r2SCAN+D3(BJ) gives α-Bi$_2$SeO$_5$ (shear strain of +1.8% between the [001] and [100] directions) a hole mass (harmonic mean over directions) of 2.076 m_e, an energy relative to the unstrained cell of 0.373 meV/atom and a shear stress of 0.420 GPa.
DFT (PBEsol) predicts that BaCaAl4O8 in Pm (-2.25% biaxial strain in the (100) plane) (remark: doubtful: two programs disagree under PBEsol) has an energy relative to the unstrained cell of 10.94 meV/atom.
hybrid DFT (HSE06) gives Ag$_2$CdCl$_4$ in C2/m (remark: doubtful) a hole mass (harmonic mean over directions) of 3.608 m_e.
DFT (PBEsol) gives Sn$_2$Cd$_3$Te$_5$ in R$\bar{3}$m an energy of formation of -0.28 eV per atom.
hybrid DFT (HSE06) predicts that Al$_2$BN$_2$As in P3m1 (remark: doubtful: it includes the strain energy of another functional's geometry) has an energy of formation of -0.69 eV per atom.
DFT (LDA) gives SnGa$_2$GeP$_4$ in Fmm2 (remark: doubtful: it includes the strain energy of another functional's geometry) an energy of formation of -0.06 eV per atom.
hybrid DFT (HSE06) gives lead manganese tungstate in P2$_1$/c (remark: not the ground state) a volume of 13.2 Å³ per atom.
DFT (LDA) predicts that WSi2C3 in P3m1 (at 6 GPa) has a density of states within about 0.4 eV of the Fermi level of 0.263 states/eV per atom.